Simulation summary

| Compound | Space group | Case | Method | Remark | Result |
|---|---|---|---|---|---|
| B15C3LiMgN12 | P-3, No. 147 | - | DFT-r2SCAN | - | mass per unit volume 2.18 g/cm3; signed distance to the hull of all other phases (positive above) 57 meV atom⁻¹; cohesive energy Ec 6.57 eV atom⁻¹ |
| BC6Na | P-6, No. 174 | - | DFT-r2SCAN | - | atomic volume 11.2 A^3/atom |
| InN2Sc | R-3m, No. 166 | - | the study of doping limits (r²SCAN, against HSE06's band edges) | - | EF − EV at the p-type doping limit 0.38 eV; n-type pinning energy below the CBM 0.96 eV; larger of the doping-limit offsets EC − E_lim(n) and E_lim(p) − EV 0.96 eV |
| Mo3O8 | P21, No. 4 | - | r²SCAN+U | - | atomic volume 16.7 A^3/atom |
| AlCuTe3Zn | Cm, No. 8 | - | HSE06 with spin-orbit coupling | - | calculated energy gap 1.64 eV |
| GaPO4 | P21/c | start: r²SCAN, carriers: electrons | G0W0@r²SCAN, with spin-orbit coupling where it matters, averaged at 300 K, over all directions | - | G0W0 avg. electron mass m* 0.53 m_e |
| Al23Co21Cu6Si4 | P-43m, No. 215 | - | DFT-r2SCAN | the magnetic order is undecided | magnetization M 0.23 μB per atom |
| Heusler AlRu2Ti | Fm-3m, No. 225 | - | DFT-r2SCAN | - | atomic volume 13.9 A^3/atom |